Calculated properties

At the DFT (PBEsol) level, the (11-20) surface plane of Hf3VAl2C2 in P3m1 (thickness t = 6.3 Å) shows a surface formation energy of 2.44 J/m².

At the r²SCAN+rVV10 level, the (110) surface plane of La4YSe5 in I4/mmm (thickness t = 8.9 Å) shows an electron work function of 2.26 eV.

According to HSE06 hybrid DFT, the (110) surface plane of Ga2SnTe in I-42d (thickness t = 10.9 Å) has a calculated smallest direct gap of 1.023 eV.

According to HSE06 hybrid DFT, the point defect In_Ti (site 2 of 2) in ZnPbTi4N2 in P-6m2 (1 out of 16) (remark: doubtful: it includes the strain energy of another functional's geometry) has a substitution energy E_sub of 4.35 eV.

At the PET-OMat-S (machine-learned potential) level, Nb6Mo5Pt in Immm (remark: without LO-TO splitting) shows a highest-frequency Γ mode without LO–TO splitting of 242 cm-1.

At the DFT (PBEsol) level, the (101) surface plane of RhPd4Zn5 in P4/mmm (thickness t = 11.9 Å) shows a surface formation energy of 1.95 J/m².

According to r2SCAN meta-GGA, the point defect Fe_Ni in TiCoNi2 in P4/mmm (1 out of 16) has a mean density of states in a window of roughly ±0.4 eV centred on EF of 0.437 states/eV per atom, a spin polarization near the Fermi level of -79.19 %, a total spin moment per cell of 8.661 μB and a maximum atom-resolved spin moment of 2.435 μB.

According to DFT-LDA, the point defect Pb_Ga (next to 1 In and 3 Se) in ordered In0.5Ga0.5Se in P-6m2 (1 out of 12) (remark: doubtful) has a total spin moment per cell of 0.333 μB and a maximum atom-resolved spin moment of 0.085 μB.